Computed values

When ordered MgS0.5Te0.5 (space group R3m) is calculated with PBE+D3, the m_e* is 0.24 mₑ.
We ran DFT (PBEsol) on LiBiZr2Se6 (space group Pmm2) (remark: doubtful) and found that its m_e* is 0.52 mₑ.
When a nanosheet of In6TeS5 (-0.75% uniaxial strain along a shortest lattice vector) is calculated with DFT (PBEsol), the m_e* is 0.23 mₑ.
We ran DFT (PBE) on GaAl3S6 (space group R3) and found that its m_e* is 0.73 mₑ.
When PbMg2SSe2 (space group P-3m1) is calculated with DFT (LDA), the m_e* is 0.31 mₑ.
We ran DFT (LDA) on SnSi9 (space group I-4) (remark: doubtful) and found that its m_e* is 0.25 mₑ.
When CaZnAsI (space group Pmm2) is calculated with DFT (PBE), the m_e* is 0.22 mₑ.
When MgLa2O4 (space group I4/mmm) (+1.6% biaxial strain in the (001) plane) is calculated with LAK, the m_e* is 0.58 mₑ.